{"compound": "BaLa2GeN4", "space_group": "Cmcm", "method": "r2SCAN meta-GGA", "cell volume per atom [Å3/atom]": 17.8}
{"compound": "Hf3Mo2Ag", "space_group": "P4/mmm", "method": "r2SCAN meta-GGA", "Hf 5d PDOS at E_F (states/eV/Hf atom)": 0.58, "Mo 4d PDOS at E_F (states/eV/Mo atom)": 1.17, "Ag 4d PDOS at E_F (states/eV/Ag atom)": 0.056}
{"compound": "C12H12CoN8", "space_group": "P21/c", "method": "r2SCAN+rVV10", "Co 3d PDOS per atom integrated over occupied states": 7.3, "band center ε_3d − E_VBM of occupied Co states [eV]": -2.11, "C 2p PDOS per atom integrated over occupied states": 2.8, "band center ε_2p − E_VBM of occupied C states [eV]": -5.61, "N 2p PDOS per atom integrated over occupied states": 3.5, "band center ε_2p − E_VBM of occupied N states [eV]": -5.91}
{"compound": "Sr2Cu2Sn", "space_group": "C2/c", "method": "r2SCAN meta-GGA", "heat of formation [eV atom⁻¹]": -0.33}